Computed values

When EuCo₅P₃ (space group Cmcm, #63) is calculated with DFT (r2SCAN), the rigidity modulus is 101 GPa and the E is 254 GPa.
We ran DFT (r2SCAN) on NaY₄Th₃As₆Te₂ (space group R3̄m, #166) and found that its rigidity modulus is 40 GPa and its E is 101 GPa.
We ran DFT (r2SCAN) on Ce₇SnO₁₆ (space group Fm3̄m, #225) and found that its rigidity modulus is 53 GPa and its E is 145 GPa.
We ran r2SCAN+rVV10 on TaNF2 (space group Pnma) and found that its rigidity modulus is 47 GPa and its E is 117 GPa.
We ran r2SCAN+rVV10 on In4AsSe3 (space group I4/mmm) and found that its rigidity modulus is 28 GPa and its E is 73 GPa.
We ran DFT (r2SCAN) on TiMoGa₆ (space group Cmcm, #63) and found that its rigidity modulus is 56 GPa and its E is 144 GPa.
When NiRh₃Pt₂ (space group P4/mmm, #123) is calculated with DFT (r2SCAN), the rigidity modulus is 126 GPa and the E is 326 GPa.
We ran DFT (r2SCAN) on Ca₂MgN₂ (space group Cmc2₁, #36) and found that its rigidity modulus is 55 GPa and its E is 136 GPa.
We ran DFT (r2SCAN) on CuZn₁₄Al₉V₈N₃₂ (space group P1, #1) and found that its rigidity modulus is 82 GPa and its E is 213 GPa.
When CsTi2W7Si18N36 (space group P-6m2) is calculated with DFT (r2SCAN), the rigidity modulus is 44 GPa and the E is 109 GPa.
We ran r2SCAN+U on VBO₄ (space group I4̄, #82) and found that its rigidity modulus is 25 GPa and its E is 53 GPa.
When Cd2TeS (space group I-42d) is calculated with DFT (r2SCAN), the rigidity modulus is 16 GPa and the E is 42 GPa.
When Ba2Nb7O8Se2 (space group I4/mmm) is calculated with DFT (r2SCAN), the rigidity modulus is 75 GPa and the E is 187 GPa.
When RbNaLiTlF₆ (space group C2/c, #15) is calculated with DFT (r2SCAN), the rigidity modulus is 16 GPa and the E is 43 GPa.
We ran r2SCAN+rVV10 on BiSiS₃ (space group R3̄, #148) and found that its rigidity modulus is 15 GPa and its E is 38 GPa.
When FeAuO₃ (space group Pnma, #62) is calculated with r2SCAN+U, the rigidity modulus is 74 GPa and the E is 192 GPa.
When CsCl-type CuBe is calculated with DFT (r2SCAN), the rigidity modulus is 81 GPa and the E is 206 GPa.
We ran r2SCAN+rVV10 on Li4TiO4 (space group Cmcm) and found that its rigidity modulus is 46 GPa and its E is 117 GPa.
When CaNi5In (space group R-3m) is calculated with DFT (r2SCAN), the rigidity modulus is 55 GPa and the E is 145 GPa.
We ran r2SCAN+D4 on diyttrium tritelluride (space group C2/m, #12) and found that its rigidity modulus is 16 GPa and its E is 40 GPa.
When L21 Co₂NbSn is calculated with DFT (r2SCAN), the rigidity modulus is 86 GPa and the E is 223 GPa.
We ran r2SCAN+rVV10 on VMnP (space group P6̄2m, #189) and found that its rigidity modulus is 117 GPa and its E is 286 GPa.
When RbHf2SbS6 (space group C2/m) is calculated with DFT (r2SCAN), the rigidity modulus is 16 GPa and the E is 40 GPa.
We ran DFT (r2SCAN) on Hf6Ti3C2N6 (space group P-31m) and found that its rigidity modulus is 157 GPa and its E is 388 GPa.